Computed values

Crystal, Symmetry, System, Method, Result
InGaZnO4 (indium gallium zinc oxide), P2/m, "defect pair of a Mg atom occupying a Zn lattice site and a Li atom occupying a Zn lattice site, Ga and Zn ordered in rows, charge +1, spin 1, about Cs symmetry, nucleus: Zn with 4 O at 1.96 to 2.04 Å, 2.04 Å from the atom with the most spin, mean of 2 alike", DD-PBE0 on HSE06 geometries, CQ(⁶⁷Zn) 14.6 MHz; spin-up minus spin-down electron count in the atom's Voronoi cell -0.002 electrons
wurtzite ZnO, P63mc, "vanadium (V, which isn't a vacancy) on Zn's site, charge +1, spin 1, about C3v symmetry, nucleus: Zn with 4 O at 1.96 to 2.02 Å, 3.26 Å from the atom with the most spin, mean of 3 alike", hybrid DFT (HSE06), CQ(⁶⁷Zn) 9.56 MHz; asymmetry parameter of the electric-field-gradient (EFG) tensor 0.09; spin-up minus spin-down electron count in the atom's Voronoi cell 0.002 electrons; integrated s spin density inside the atomic PAW sphere 0.001 electrons; spin-up minus spin-down p occupation in the atom's PAW sphere 0.001 electrons; d contribution to the site's PAW-sphere spin magnetisation 0.001 electrons
alpha-Al2O3, R-3c, "Zn on Al's site next to a vacancy of O, charge 0, spin 1/2, about C1 symmetry, nucleus: Zn with 4 O at 1.96 to 2.17 Å, part of the defect and with the most spin", r²SCAN on HSE06 geometries, CQ(⁶⁷Zn) 25.6 MHz; spin-up minus spin-down electron count in the atom's Voronoi cell 0.269 electrons
cassiterite (SnO2), -, "defect pair of a Zn atom occupying a Sn lattice site and a F atom occupying an O lattice site, charge 0, spin 1/2, about Cs symmetry, nucleus: Zn with 4 O at 1.97 to 2.08 Å, part of the defect, 2.3 Å from the atom with the most spin", DD-PBE0 on HSE06 geometries, CQ(⁶⁷Zn) 22.6 MHz; spin-up minus spin-down electron count in the atom's Voronoi cell -0.004 electrons